Formula  Case  Functional  Remark  Average intra-group O-H bond length before the kick [angstrom]  O-H distance at its nearest contact with the surface (before the kick) [Å]  Total Bader charge of the group before recoil [e]  Bader charge on the kicked O atom before the kick [e]
initially bare amorphous HfO2, then modified (added HCl: 7.5 per nm²)  recoil ejection of H2O from the surface, kick along the outward normal to the group H2O as a whole, which has no covalent bonds to the surface and whose O lies 0.14 Å below the highest atom, 1.19 nm² cell at 0 K  r²SCAN  a learned potential made the glass  0.97  1.58  0.03  -1.32